Computed values

We ran r2SCAN+rVV10 on laitakarite (Bi4Se2S) and found that its energy of formation is -0.31 eV/atom.
We ran r2SCAN+rVV10 on CsPO2S (1 0 0) (P-1) (top layer O, then CsS, from the bulk band edges) and found that its ionization energy is 6.08 eV.
We ran HSE06 on a H interstitial in copper oxide (Cu2O) (Pn-3m) (remark: shallow levels aren't counted) and found that its highest stable charge is 1 e.
We ran r²SCAN on the Sn–Te complex (Sn_{In}–Te_{As}) in CuAu-I ordered GaInAs2 (ordered alloy phase) and found that its binding energy (positive if they attract) (Sn_In(+1) + Te_As(+1) → Sn_In–Te_As(+2)) is -0.43 eV.